First-principles data

Compound	Space group	Case	Theory	m_e* [m_e]
GaAlPAs	P3m1	+1.5% biaxial strain parallel to (0001)	PBEsol+D3(BJ)	0.11
Hg2Zn3S2Se3	Imm2	-	TASK	0.15